Within r2SCAN+rVV10, C22H16AgN2O8S8 [P-1] is found to have a PDOS(E_F) of silver 4d orbitals per eV per atom of Ag of 0.00, a PDOS(E_F) of carbon 2p orbitals per eV per atom of C of 0.053, a PDOS(E_F) of oxygen 2p orbitals per eV per atom of O of 0.034, a PDOS(E_F) of nitrogen 2p orbitals per eV per atom of N of 0.00, a PDOS(E_F) of hydrogen 1s orbitals per eV per atom of H of 0.001 and a PDOS(E_F) of sulfur 3p orbitals per eV per atom of S of 0.22.
Co21Sn2B6 [Fm-3m] was studied in DFT-r2SCAN, where its PDOS(E_F) of cobalt 3d orbitals per eV per atom of Co equals 1.10, its PDOS(E_F) of tin 5s orbitals per eV per atom of Sn equals 0.077, its PDOS(E_F) of tin 5p orbitals per eV per atom of Sn equals 0.22 and its PDOS(E_F) of boron 2p orbitals per eV per atom of B equals 0.26.
CaNiSn2 [P21/m] was studied in DFT-r2SCAN, where its PDOS(E_F) of calcium 3d orbitals per eV per atom of Ca equals 0.29, its PDOS(E_F) of nickel 3d orbitals per eV per atom of Ni equals 0.46, its PDOS(E_F) of tin 5s orbitals per eV per atom of Sn equals 0.037 and its PDOS(E_F) of tin 5p orbitals per eV per atom of Sn equals 0.36.
Within DFT-r2SCAN, ZrTiSb2 [P2_1] is found to have a PDOS(E_F) of zirconium 4d orbitals per eV per atom of Zr of 0.60, a PDOS(E_F) of titanium 3d orbitals per eV per atom of Ti of 1.02, a PDOS(E_F) of antimony 5s orbitals per eV per atom of Sb of 0.013 and a PDOS(E_F) of antimony 5p orbitals per eV per atom of Sb of 0.11.
Ba2Au3ZnGa4 [P-4m2] was studied in DFT-r2SCAN, where its PDOS(E_F) of barium 5d orbitals per eV per atom of Ba equals 0.71, its PDOS(E_F) of gold 5d orbitals per eV per atom of Au equals 0.11, its PDOS(E_F) of zinc 3d orbitals per eV per atom of Zn equals 0.015, its PDOS(E_F) of gallium 4s orbitals per eV per atom of Ga equals 0.051 and its PDOS(E_F) of gallium 4p orbitals per eV per atom of Ga equals 0.73.
Within DFT-r2SCAN, Sc3Ni2Si4 [C2/m] is found to have a PDOS(E_F) of scandium 3d orbitals per eV per atom of Sc of 0.53, a PDOS(E_F) of nickel 3d orbitals per eV per atom of Ni of 0.43 and a PDOS(E_F) of silicon 3p orbitals per eV per atom of Si of 0.18.
RuZn5 [Cmmm] was studied in DFT-r2SCAN, where its PDOS(E_F) of ruthenium 4d orbitals per eV per atom of Ru equals 0.85 and its PDOS(E_F) of zinc 3d orbitals per eV per atom of Zn equals 0.008.
Within DFT-r2SCAN, FePdCu [P2_1/m] is found to have a PDOS(E_F) of iron 3d orbitals per eV per atom of Fe of 0.56, a PDOS(E_F) of palladium 4d orbitals per eV per atom of Pd of 0.23 and a PDOS(E_F) of copper 3d orbitals per eV per atom of Cu of 0.090.
Within DFT-r2SCAN, BaMgAgAs2 [I-4m2] is found to have a PDOS(E_F) of barium 5d orbitals per eV per atom of Ba of 0.19, a PDOS(E_F) of silver 4d orbitals per eV per atom of Ag of 0.18, a PDOS(E_F) of arsenic 4s orbitals per eV per atom of As of 0.014 and a PDOS(E_F) of arsenic 4p orbitals per eV per atom of As of 0.84.
Ba2NiPdZn6 [Fm-3m] was studied in DFT-r2SCAN, where its PDOS(E_F) of barium 5d orbitals per eV per atom of Ba equals 0.86, its PDOS(E_F) of nickel 3d orbitals per eV per atom of Ni equals 0.30, its PDOS(E_F) of palladium 4d orbitals per eV per atom of Pd equals 0.12 and its PDOS(E_F) of zinc 3d orbitals per eV per atom of Zn equals 0.004.
Within r2SCAN+rVV10, MnSn3Te4 [Cmmm] is found to have a PDOS(E_F) of manganese 3d orbitals per eV per atom of Mn of 0.002, a PDOS(E_F) of tin 5s orbitals per eV per atom of Sn of 0.001, a PDOS(E_F) of tin 5p orbitals per eV per atom of Sn of 0.007, a PDOS(E_F) of tellurium 5s orbitals per eV per atom of Te of 0.00 and a PDOS(E_F) of tellurium 5p orbitals per eV per atom of Te of 0.001.
Mo3RuBe8 [P3m1] was studied in DFT-r2SCAN, where its PDOS(E_F) of molybdenum 4d orbitals per eV per atom of Mo equals 0.67 and its PDOS(E_F) of ruthenium 4d orbitals per eV per atom of Ru equals 0.61.
Within DFT-r2SCAN, CaCuSi2 [Cmcm] is found to have a PDOS(E_F) of calcium 3d orbitals per eV per atom of Ca of 0.25, a PDOS(E_F) of copper 3d orbitals per eV per atom of Cu of 0.10 and a PDOS(E_F) of silicon 3p orbitals per eV per atom of Si of 0.26.
Within DFT-r2SCAN, BaPtAl [Pnma] is found to have a PDOS(E_F) of barium 5d orbitals per eV per atom of Ba of 0.57, a PDOS(E_F) of platinum 5d orbitals per eV per atom of Pt of 0.25 and a PDOS(E_F) of aluminum 3p orbitals per eV per atom of Al of 0.72.
CaRh6Sb4 [P-6m2] was studied in DFT-r2SCAN, where its PDOS(E_F) of calcium 3d orbitals per eV per atom of Ca equals 0.20, its PDOS(E_F) of rhodium 4d orbitals per eV per atom of Rh equals 0.61, its PDOS(E_F) of antimony 5s orbitals per eV per atom of Sb equals 0.024 and its PDOS(E_F) of antimony 5p orbitals per eV per atom of Sb equals 0.29.
Cu7Ti10S20 [Cm] was studied in DFT-r2SCAN, where its PDOS(E_F) of copper 3d orbitals per eV per atom of Cu equals 0.093, its PDOS(E_F) of titanium 3d orbitals per eV per atom of Ti equals 1.23 and its PDOS(E_F) of sulfur 3p orbitals per eV per atom of S equals 0.11.
Within DFT-r2SCAN, Ni6GaSn [P-6m2] is found to have a PDOS(E_F) of nickel 3d orbitals per eV per atom of Ni of 0.68, a PDOS(E_F) of gallium 4s orbitals per eV per atom of Ga of 0.029, a PDOS(E_F) of gallium 4p orbitals per eV per atom of Ga of 0.14, a PDOS(E_F) of tin 5s orbitals per eV per atom of Sn of 0.027 and a PDOS(E_F) of tin 5p orbitals per eV per atom of Sn of 0.15.
Zr4InSbN2 [P-6m2] was studied in DFT-r2SCAN, where its PDOS(E_F) of zirconium 4d orbitals per eV per atom of Zr equals 0.80, its PDOS(E_F) of indium 5s orbitals per eV per atom of In equals 0.039, its PDOS(E_F) of indium 5p orbitals per eV per atom of In equals 0.30, its PDOS(E_F) of antimony 5s orbitals per eV per atom of Sb equals 0.019, its PDOS(E_F) of antimony 5p orbitals per eV per atom of Sb equals 0.27 and its PDOS(E_F) of nitrogen 2p orbitals per eV per atom of N equals 0.070.
Within DFT-r2SCAN, HfTi2Nb [P4/mmm] is found to have a PDOS(E_F) of hafnium 5d orbitals per eV per atom of Hf of 0.67, a PDOS(E_F) of titanium 3d orbitals per eV per atom of Ti of 0.83 and a PDOS(E_F) of niobium 4d orbitals per eV per atom of Nb of 0.47.
Within r2SCAN+rVV10, Sr2SnBi4 [P-4m2] is found to have a PDOS(E_F) of strontium 4d orbitals per eV per atom of Sr of 0.25, a PDOS(E_F) of tin 5s orbitals per eV per atom of Sn of 0.025, a PDOS(E_F) of tin 5p orbitals per eV per atom of Sn of 0.052, a PDOS(E_F) of bismuth 6s orbitals per eV per atom of Bi of 0.019 and a PDOS(E_F) of bismuth 6p orbitals per eV per atom of Bi of 0.32.
Within DFT-r2SCAN, SrIr6In6 [Immm] is found to have a PDOS(E_F) of strontium 4d orbitals per eV per atom of Sr of 0.42, a PDOS(E_F) of iridium 5d orbitals per eV per atom of Ir of 1.02, a PDOS(E_F) of indium 5s orbitals per eV per atom of In of 0.090 and a PDOS(E_F) of indium 5p orbitals per eV per atom of In of 0.31.
ScRh2Sb [P4/mmm] was studied in DFT-r2SCAN, where its PDOS(E_F) of scandium 3d orbitals per eV per atom of Sc equals 0.48, its PDOS(E_F) of rhodium 4d orbitals per eV per atom of Rh equals 0.75, its PDOS(E_F) of antimony 5s orbitals per eV per atom of Sb equals 0.080 and its PDOS(E_F) of antimony 5p orbitals per eV per atom of Sb equals 0.45.
TbPd2Sn [Fm-3m] was studied in DFT-r2SCAN, where its PDOS(E_F) of terbium 5d orbitals per eV per atom of Tb equals 0.56, its PDOS(E_F) of palladium 4d orbitals per eV per atom of Pd equals 0.30, its PDOS(E_F) of tin 5s orbitals per eV per atom of Sn equals 0.031 and its PDOS(E_F) of tin 5p orbitals per eV per atom of Sn equals 0.59.
SrPd [P6_3/mmc] was studied in DFT-r2SCAN, where its PDOS(E_F) of strontium 4d orbitals per eV per atom of Sr equals 0.39 and its PDOS(E_F) of palladium 4d orbitals per eV per atom of Pd equals 0.087.